Simulation summary

LuPb3 [Pm-3m] was studied in DFT (r2SCAN), where its mean atomic volume equals 28.1 Å³/atom.
V4GaAsN2 [P-6m2] was studied in DFT (r2SCAN), where its V<sub>zz</sub>(Ga) equals -14.5 ×10²¹ V/m², its Ga quadrupolar asymmetry parameter η<sub>Q</sub> equals 0.00, its unsigned quadrupole coupling constant (QCC) of Ga equals 60.1 MHz, its highest-frequency Ga NQR line equals 30.1 MHz, its V<sub>zz</sub>(As) equals -11.9 ×10²¹ V/m² and its As quadrupolar asymmetry parameter η<sub>Q</sub> equals 0.00.
Ce<sub>3</sub>Cs<sub>3</sub>Te<sub>8</sub>Th [#166] was studied in r2SCAN+rVV10, where its number of electrons in occupied 5p states per Cs atom equals 6.0, its DOS-weighted average of E − E<sub>VBM</sub> over occupied Cs 5p states equals -9.06 eV, its number of electrons in occupied 5d states per Ce atom equals 1.8, its number of electrons in occupied 4f states per Ce atom equals 1.2, its DOS-weighted average of E − E<sub>VBM</sub> over occupied Ce 4f states equals -0.16 eV and its number of electrons in occupied 6d states per Th atom equals 2.4.
Ca2Fe2O5 [Pbam] was studied in r2SCAN+U, where its formation energy from the elements equals -2.41 eV per atom. When Ca2Fe2O5 (Pnma) is measured, the formation enthalpy is -511.3 kcal/mol (298 K).